[HSE06] monoclinic Zn₂Si₂As₃P(100) (C2), outermost layer a half layer of As, subsurface ZnSi, from the bulk band edges: E_vac − E_CBM = 3.93 eV
[r²SCAN] monoclinic HfSe₂O₆(10-2) (P2₁/c), outermost layer a half layer of HfSe₂, subsurface O, from the bulk band edges: E_vac − E_CBM = 2.53 eV